Calculated properties

tetragonal Zn₄CsP₂As in #123 by MS0 => enthalpy of formation -0.29 eV/atom
monoclinic GaBi₂S₄I in #12 by BLYP (remark: doubtful: it includes the strain energy of another functional's geometry) => enthalpy of formation -0.34 eV/atom
tetragonal PbSiP₂ in #122 by r2SCAN-L (remark: doubtful: it includes the strain energy of another functional's geometry) => enthalpy of formation -0.07 eV/atom
rhombohedral BiInNa₂Cl₆ in #146 by PET-OMat-S (machine-learned potential) => enthalpy of formation -1.47 eV/atom
orthorhombic Co₄Fe₅Si₃ in #44 by optPBE-vdW (remark: doubtful: it includes the strain energy of another functional's geometry) => enthalpy of formation -0.31 eV/atom
BaAuCu2 in R-3m by r2SCAN => enthalpy of formation -0.26 eV/atom
monoclinic BiAsSb₂S₃Te₃ in #6 by rev-vdW-DF2 => enthalpy of formation -0.17 eV/atom
monoclinic ordered PtSi₀.₂₅Ge₀.₇₅ in #6 by r2SCAN => enthalpy of formation -0.53 eV/atom
monoclinic Au₅Ni in #10 by BEEF-vdW (remark: doubtful: it includes the strain energy of another functional's geometry) => enthalpy of formation 0.09 eV/atom
RuPd5 in C2/m by HSE06 (remark: doubtful: it includes the strain energy of another functional's geometry) => enthalpy of formation 0.11 eV/atom
trigonal Pb₃STe₂ in #164 by LDA (remark: doubtful: it includes the strain energy of another functional's geometry) => enthalpy of formation -0.40 eV/atom
monoclinic BiAgRbCs in #11 by HSE06 => enthalpy of formation -0.39 eV/atom
Pb2Sn2MgTe5 in R3m by optB88-vdW (remark: doubtful: it includes the strain energy of another functional's geometry) => enthalpy of formation -0.49 eV/atom
tetragonal ZnLi₈ in #139 by PET-OMat-S (machine-learned potential) => enthalpy of formation -0.05 eV/atom
monoclinic Pb₃Rb₂Te₅ in #12 by N12 (remark: doubtful: it includes the strain energy of another functional's geometry) => enthalpy of formation -0.42 eV/atom
rhombohedral AuRbF₆ in #166 by optB88-vdW => enthalpy of formation -1.63 eV/atom
monoclinic Hf₂ZrGeO₈ in #8 by LDA (remark: doubtful: it includes the strain energy of another functional's geometry) => enthalpy of formation -3.31 eV/atom
monoclinic Al₂Ca₂SiGeO₈F₂ in #5 by PBEsol => enthalpy of formation -3.00 eV/atom
rhombohedral AlIn₄P₄Sb in #160 by PBEsol => enthalpy of formation -0.19 eV/atom
trigonal Ta₄V₂C₃N₃ in #156 by LDA => enthalpy of formation -0.87 eV/atom
rhombohedral InAg₂ZnLa₄ in #166 by r2SCAN => enthalpy of formation -0.38 eV/atom
Mg7ZnO8 in R-3m by PBEsol => enthalpy of formation -2.64 eV/atom
orthorhombic Co₂LaSiN in #63 by r2SCAN => enthalpy of formation -0.71 eV/atom
trigonal AgGaS₂ (silver gallium sulfide) in #156 by RPA@r2SCAN => enthalpy of formation -0.58 eV/atom [measured: AgGaS2 (I-42d): formation enthalpy -302.8 kJ/mol, or -0.7846 eV/atom (298 K, EMF)]
trigonal ordered ZnS₀.₂₅Te₀.₇₅ in #156 by PET-OMat-S (machine-learned potential) => enthalpy of formation -0.51 eV/atom
rhombohedral Bi₂Hf₅N₃ in #166 by vdW-DF2 => enthalpy of formation -0.78 eV/atom
Zr2Pt2S6TeSe in P1 by rVV10 => enthalpy of formation -0.95 eV/atom
W2TiS2Se2Te2 in P3m1 by LDA (remark: doubtful: it includes the strain energy of another functional's geometry) => enthalpy of formation -0.66 eV/atom
monoclinic La₈As₂Te₄SeS in #12 by optB88-vdW (remark: doubtful: it includes the strain energy of another functional's geometry) => enthalpy of formation -1.80 eV/atom
tetragonal IrY₄Te₃ in #139 by PET-OMAD-S (machine-learned potential) => enthalpy of formation -1.07 eV/atom
Cs2PtC6N6 in P-31m by AM05 (remark: doubtful: it includes the strain energy of another functional's geometry) => enthalpy of formation 0.06 eV/atom
orthorhombic ordered TiSi₀.₅Ge₀.₅ in #47 by PBEsol => enthalpy of formation -0.56 eV/atom